Ca₃Zr₂O₇ (No. 63) | PBE0 | energy of formation -3.33 eV/atom
Cu₂CdSiTe₂Se₂ (No. 42), (0 0 1)-oriented surface | r2SCAN meta-GGA (remark: may be polar) | surface energy 0.81 J/m2
Co₈Ge (No. 139) | r2SCAN meta-GGA | energy of formation 0.03 eV/atom
CuZnGaSe₃ (No. 8) | r2SCAN meta-GGA | density 5.44 g/cm³ | energy above competing phases 15 meV/atom | cohesive energy 3.28 eV/atom